Calculations on Li₂PbTa₂O₇ (space group I4/mmm) with DFT (PBE) yield a computed band gap E_g of 2.27 eV.
Measurements on HfO2 (monoclinic, P21/c) at ambient pressure find a band gap of 5.7 eV. With GW (G₀W₀@PBEsol), we obtain for cubic hafnia (space group Fm3̄m) (under 6 GPa pressure) a computed band gap E_g of 5.41 eV.